Q: What does r²SCAN+rVV10, quasi-harmonic to first order give for rock-salt SnTe in Fm-3m?
A: The isochoric temperature derivative of pressure at 300 K from r2SCAN is 3.38 MPa/K, the average Grüneisen parameter at 300 K from dispersion-corrected r2SCAN is 2.629 and the direction-averaged linear expansion coefficient αL(300 K) computed with the r2SCAN functional is 24.6 ppm/°C.
When it is measured, the linear thermal expansion coefficient is 21 10⁻⁶/K (cubic, 270 K).